Calculations on SrAgF4 (space group I4/mcm) with r²SCAN yield an electron occupation of the 4d subshell per silver atom of 9.3, an occupied Ag 4d band centre relative to the VBM of -2.38 eV, an electron occupation of the 2p subshell per fluorine atom of 5.7 and an occupied F 2p band centre relative to the VBM of -2.86 eV.
Calculations on orthorhombic AlGeTe₃ (space group Cmc2₁, #36) with r2SCAN+rVV10 yield an electron occupation of the 3p subshell per aluminum atom of 1.9, an electron occupation of the 4s subshell per germanium atom of 1.7, a centroid of the occupied Ge 4s PDOS (EF = 0) of -7.65 eV, an electron occupation of the 4p subshell per germanium atom of 2.3, an electron occupation of the 5s subshell per tellurium atom of 1.7 and a centroid of the occupied Te 5s PDOS (EF = 0) of -10.91 eV.